Simulation summary

Task: estimate the PBEsol result for the monoclinic Rb1 Sb1 (010) surface in P21/c (14.3 Å film).
Answer: surface formation energy 0.35 J/m2

Q: What does r2SCAN give for a neutral Ni-on-Ir antisite in NbIrNi4 in F-43m (24-atom cell, from the pure elements)?
A: The defect formation energy is 0.64 eV.